DFT results

gaseous Cu(acac)(thf), name: (acetylacetonato)(tetrahydrofuran)copper by ωB97M-V//ωB97X-D3(BJ) → Cu 3d character of the vertically ionized orbital 59 %, O 2p character of the vertically ionized orbital 28 %, Cu 4s character of the vertically ionized orbital 5 %, C 2p character of the vertically ionized orbital 4 %, root-mean-square (RMS) radius of the orbital from which the electron is removed in vertical ionization 1.6 Å